Simulation summary

crystal & symmetry & method & result \\
\hline
Cu3TiO4 & P21/c, No. 14 & r2SCAN+U & volume per atom 11.4 A^3/atom \\
Hf2RuPd & Fm-3m, No. 225 & r2SCAN meta-GGA & abs. cross section per particle volume (small sphere in water, 400–700 nm) 19 μm²/μm³; abs. cross section per particle volume (small sphere in water, 700–1350 nm) 5.3 μm²/μm³ \\